r2SCAN gives tetragonal Sr₂Mg₄Au₃In [No. 115] a resistivity times mean free path along worst axis of 32.1 ×10⁻¹⁶ Ω m².

r2SCAN gives Co4AlGe [Pmc21] a resistivity times mean free path along worst axis of 27.9 ×10⁻¹⁶ Ω m² and a spin polarisation of current of 62 %.